First-principles data

Within PBEsol, InGaSb2 (Cm, No. 8) is found to have a minimum Ga–neighbor distance d_min of 2.814 Å.

GaAl (Cm) was studied in PBEsol, where its minimum Ga–neighbor distance d_min equals 2.833 Å.